Calculated properties

Ni2Al3 [P-3m1], He trapped at a vacancy of Al, the lowest of the inequivalent Al sites by r²SCAN (remark: not checked against measurements; a lower form may have been missed; includes the vacancy's move to another kind of site) -> common logarithm of the vacancy content per matrix atom that puts half of the He in He–vacancy complexes at 100 °C -3.5, common logarithm of the vacancy content per matrix atom that puts half of the He in He–vacancy complexes at 400 °C -2.7, common logarithm of the vacancy content per matrix atom that puts half of the He in He–vacancy complexes at 800 °C -2.3
Ge (germanium), indium-vacancy complex (In(Ge)–V(Ge)), at the measured lattice, charge -1, atom: Ge with 3 Ge at 2.46 to 2.49 Å and 1 In at 2.83 Å, 2.2 Å from the defect by r2SCAN ΔSCF (remark: such values missed their lab check; the ground state's spin is unsure; one k-point can split like atoms by about 0.3 eV; less sure, as charge may have moved towards the hole) -> Ge 2p core-level binding energy shift from the defect-free crystal -0.79 eV, final-state term of the Ge 2p CLS (referenced to the defect-free bulk) -0.09 eV
the aqueous cleavage of the Ge-Si bond of Ge(SiH3)2(OH)-SiH3 (a cluster model of SiGe) by NH2O⁻, 3 further explicit waters, etchant at 1 mol/L, associative path by r2SCAN-D4/SMD//B3LYP-D4 (remark: this method missed its lab check) -> reactant-complex free energy at 25 °C, referenced to the free reactants -4.2 kJ/mol, Gibbs free energy of the first transition state (Ge-O bond formation and H transfer) relative to the separated reactants at 25 °C 14.2 kJ/mol, ΔG for forming the first intermediate, an adduct, from the separate reactants at 25 °C 10.1 kJ/mol, relative Gibbs energy ΔG of INT2 (bond cleaved, incoming group bound to the central atom, 25 °C, separated reactants as zero) 77.8 kJ/mol, ΔG‡ for H transfer via TS3 measured from the separated reactants at 25 °C 74.8 kJ/mol, ΔG(separated reactants → product complex) at 25 °C -0.6 kJ/mol
AlN (aluminum nitride) [P6₃mc], Co on Al's site at the threading mixed (a+c) dislocation, b = 1/3⟨11-23⟩, line direction [0001], slip plane (11̄00), lowest-energy core found, one defect every 10.0 Å along the line by r²SCAN -> shortest interatomic distance to Co at the core in charge state -1 1.90 angstrom, Löwdin atomic charge of Co at the dislocation core (defect charge state -1) 1.18 e, Hirshfeld magnetic moment of Co at the dislocation core in charge state -1 2.36 μB, separation between the most favourable binding site and the centre of the dislocation core in charge state -1 4.2 angstrom, Voronoi excess volume, before segregation, of its most favourable core site at charge -1 6.3 %